DFT results

1. Ca2Pt4Al3Si (space group P-4m2): r2SCAN width of hyperbolic range 0.00 eV, mean interband ε2 from 800 to 2500 nm 50
2. Ca2Rh3GaGe4 (space group P-4m2, tetragonal): r2SCAN width of hyperbolic range 0.00 eV, mean interband ε2 from 800 to 2500 nm 39
3. TbAl (space group Pbcm, orthorhombic): r2SCAN width of hyperbolic range 0.00 eV, mean interband ε2 from 800 to 2500 nm 42
4. ZrNiP2 (space group P4/nmm, tetragonal): r2SCAN width of hyperbolic range 0.00 eV, mean interband ε2 from 800 to 2500 nm 44